DFT results

Task: estimate the DFT (PBEsol) result for Cs2Mg2Au2Se3S (Cm).
Answer: conduction-band effective mass 0.38 m_0

Task: estimate the TM result for CHf3N2 (P-62m, No. 189).
Answer: atomic volume 12.1 Å³/atom

Task: estimate the r²SCAN+D3(BJ) result for HfSn2S6 (hafnium tin sulfide) (R-3, No. 148) (under 2 GPa pressure).
Answer: volumetric change -5.643 %

Q: What does r2SCAN meta-GGA give for TiCrRu5Ir intermetallic (Amm2, No. 38) (under 16 GPa pressure)?
A: The electronic DOS in a window of about ±0.2 eV centered on the Fermi energy is 0.929 states/eV per atom.

Task: estimate the DFT (PBEsol) result for NbVF6 (niobium vanadium fluoride) (I4/mmm, No. 139) (under uniaxial strain of +1% in the [110] direction, other dimensions fixed).
Answer: calculated electronic band gap 0.00 eV

Q: What does HSE03 give for NbRh3Ga2 intermetallic (P4/mmm, No. 123)?
A: The electronic DOS in a window of about ±0.2 eV centered on the Fermi energy is 0.278 states/eV per atom.

Task: estimate the r²SCAN+D3(BJ) result for Be2Cd2SSe3 (Cm, No. 8).
Answer: conduction-band effective mass 0.20 m_0

Task: estimate the TASK result for AlAsGaSb (Pmc21, No. 26).
Answer: m_h* (harmonic average over directions) 0.224 m_0

Q: What does r²SCAN+D3(BJ)-ATM give for AsO10SbTa2 (P-4, No. 81)?
A: The atomic volume is 12.7 Å³/atom.

Task: estimate the DFT (PBEsol) result for Y2SnN (yttrium tin nitride) (R-3m, No. 166).
Answer: (ρλ)_ab 16.44 10⁻¹⁶ Ω m², ν (Hill average) 0.249, longitudinal wave speed c_L in a polycrystal 5.315 km s⁻¹, transverse wave speed c_T in a polycrystalline solid 3.073 km s⁻¹ and Debye temperature Θ_D from the average sound velocity 373.1 K

Q: What does HSE06+D3 give for S2Te (C2, No. 5) (shear strain of +4.5% between the [001] and [010] directions)?
A: The calculated electronic band gap is 2.11 eV.

Q: What does r²SCAN+rVV10 give for Pb2NiF6 (lead nickel fluoride) (P-3, No. 147)?
A: The lowest zone-centre optic mode frequency (negative when imaginary) is 45.39 cm-1.